Calculated properties

hexagonal tungsten rhenium telluride WReTe₄ [P-6m2], under an applied pressure of 6 GPa by rev-vdW-DF2 => mean atomic volume 22.7 Å3/atom
monoclinic ordered SnS₁.₅Te₀.₅ [C2], under an applied pressure of 1.5 GPa by GW (G₀W₀@PBE) => computed band gap 2.03 eV
MgZnSiO4 [Imma], +1.6% biaxial strain in the (001) plane by PW91 => computed band gap 2.86 eV
tetragonal Cr₂CoPd intermetallic [P4/mmm] by PET-OMat-S (machine-learned potential) => bulk modulus K 185 GPa
cubic Fe₃Ga intermetallic [Fm-3m], at the lattice parameters of Fe₃Si by DFT-PBEsol => DOS within ~0.2 eV of E_F 0.850 states/eV per atom, average Fermi velocity 2.339 10⁵ m/s, spin polarisation of the electronic states near the Fermi level -14.72 %, largest local spin magnetic moment μ_spin 2.260 μB, free-carrier plasma energy averaged over all directions 3.942 eV, directionally averaged resistivity–mean free path product 10.28 10⁻¹⁶ Ω m² [experimental value: unstrained Fe3Ga (Fm-3m): ordered moment 2.18 μB (for Fe, 298 K, site D)]
Al12Sb3PAs8 [Cm], +0.5% biaxial strain in the (001) plane by DFT-PBE => lattice parameter along the a axis 13.75 Å, b-axis lattice constant 12.45 Å, c-axis lattice parameter 7.117 Å, volumetric mass density 3.655 g/cm³, ⟨d_NN⟩ 2.493 Å, shortest P–X distance (X in the first shell) 2.412 Å
tetragonal AlBN₂ [P-4m2], (100)-plane biaxial strain: +1% by DFT-PBE => static ε_r 11.0
monoclinic ordered PtGe₀.₅Si₀.₅ [P2₁] by DFT (LDA) => volumetric mass density 13.34 g/cm³, ⟨d_NN⟩ 2.424 Å, lattice parameter along the a axis 4.892 Å, b-axis lattice constant 4.613 Å, c-axis lattice parameter 5.921 Å, lattice parameter β (conventional cell) 113.9 degrees
trigonal silver platinum fluoride Ag₂PtF₆ [P-3m1] by PET-MAD-S 1.6+D3(BJ) (machine-learned potential) => frequency of the lowest Γ-point optical mode (negative values denote imaginary frequencies) -84.59 cm-1
monoclinic As₅Ga₃In₃Sb [Cm] by PET-MAD-S 1.6 (machine-learned potential) => bulk modulus K 56 GPa
cubic niobium iron cobalt silicide NbFeCoSi [F-43m] by DFT (LDA) => DOS within ~0.2 eV of E_F 0.395 states/eV per atom, average Fermi velocity 2.254 10⁵ m/s, spin polarisation of the electronic states near the Fermi level 59.05 %, largest local spin magnetic moment μ_spin 1.118 μB
orthorhombic Cl₂OSr₂ [Cmmm], under an applied pressure of 1.5 GPa by revPBE => computed band gap 3.50 eV